Calculated properties

Q: What does HSE06 on r2SCAN geometries give for an O atom (bonded to 1 In, 2 Ga and 1 Zn; 2.49 Å from the defect) at an O vacancy (charge +2; the missing O was bonded to 3 In and 1 Zn; nearest metals In at 2.2 Å, In at 2.3 Å, In at 2.6 Å, Zn at 2.7 Å and Ga at 3.1 Å) in amorphous InGaZnO4 (cooled at 3 K/ps) (remark: such values missed their lab check; a learned potential made the glass)?
A: The ¹⁷O NMR quadrupolar coupling parameter C_Q is -1.36 MHz.

Task: estimate the PBE0-D3(BJ) on r2SCAN+rVV10 geometries result for one NO molecule in amorphous SiO2 network (site of lowest insertion energy in one supercell, nearest atom of the unperturbed glass 3.14 Å from its center, tightest contact N–O 2.99 Å) (remark: not checked against measurements; a learned potential made the glass; the search can miss sites where the gas takes an electron or reacts).
Answer: incorporation energy E_inc (free-gas reference, negative means bound) -0.33 eV